DFT results

We ran LDA on NaLi2LaP2 [P-3m1] and found that its directionally averaged hole effective mass (harmonic mean) is 0.461 m0.